Computed values

Gd11Y5O24 (C2) was studied in r2SCAN, where its K/μ equals 2.36, its longitudinal speed of sound equals 5.72 km/s, its shear wave velocity equals 2.97 km/s, its average sound velocity equals 3.33 km/s, its θ_Debye equals 397 K and its minimum lattice thermal conductivity κ_min equals 1.0 W/m·K.

orthorhombic Nd₂Zn₅Sn (Cmcm) was studied in r2SCAN, where its formation enthalpy equals -0.5 eV per atom.

Within r2SCAN, monoclinic Gd₈Rh₅C₁₂ (C2/m) (remark: metallic, and in good metals electrons carry most of the heat) is found to have a K/μ of 1.95, a longitudinal speed of sound of 4.76 km/s, a shear wave velocity of 2.62 km/s, an average sound velocity of 2.92 km/s, a θ_Debye of 352 K and a minimum lattice thermal conductivity κ_min of 0.91 W/m·K.

orthorhombic Mg₂In (Pmmn) was studied in r2SCAN, where its absorption cross section per unit volume of a small sphere in water from 400 to 700 nm equals 6.0 μm²/μm³ and its absorption cross section per unit volume of a small sphere in water from 700 to 1350 nm equals 2.1 μm²/μm³.